- F on O's site in amorphous In-Zn oxide (In:Zn = 5:1), at an O site originally bonded to Zn at 1.87 Å, Zn at 1.91 Å, In at 2.03 Å, Fermi level at the conduction band minimum, against ½F2 and ½O2: DFT-HSE06 (remark: a learned potential made the glass; not checked against measurements; one site in one model; includes a lasting rearrangement of the glass) formation energy in charge state -1 0.96 eV